Task: estimate the r2SCAN meta-GGA result for BaZn₂Si₂O₇ [#63].
Answer: energy of formation -2.7 eV per atom

Task: estimate the r2SCAN meta-GGA result for Rb₂InBr₅ [#123].
Answer: energy of formation -1.6 eV per atom

Q: What does r2SCAN meta-GGA give for ScAgF₄ [#14] (remark: doubtful: it includes the strain energy of another functional's geometry)?
A: The energy of formation is -3.2 eV per atom.

Task: estimate the PET-OMAD-S (machine-learned potential) result for Ti₄Rh₄As₃P [#215].
Answer: energy of formation -0.9 eV per atom

Q: What does HSE06 hybrid DFT give for VGa₃ [#139] (remark: doubtful: it includes the strain energy of another functional's geometry)?
A: The energy of formation is -0.2 eV per atom.

Q: What does r2SCAN meta-GGA give for Cu₂HgSnSe₂Te₂ [#5]?
A: The energy of formation is -0.3 eV per atom.

Q: What does r2SCAN+SOC give for La₂Rh₂Pd [#71] (remark: doubtful: it includes the strain energy of another functional's geometry)?
A: The energy of formation is -0.8 eV per atom.

Q: What does GGA-PBEsol give for GaAl4AsSb4 [R3m]?
A: The energy of formation is -0.1 eV per atom.

Q: What does DFT-LDA give for Ca3Sc2HfAs6 [C2/m] (remark: doubtful: it includes the strain energy of another functional's geometry)?
A: The energy of formation is -1.2 eV per atom.

Task: estimate the GGA-PBEsol result for InAl₄As₃Sb₂ [#44].
Answer: energy of formation -0.2 eV per atom

Task: estimate the rMS-RPBEl result for FeNiCu₂ [#99] (remark: doubtful: it includes the strain energy of another functional's geometry).
Answer: energy of formation 0.0 eV per atom

Task: estimate the r2SCAN meta-GGA result for Ca₂LaInSe₃S [#6].
Answer: energy of formation -1.9 eV per atom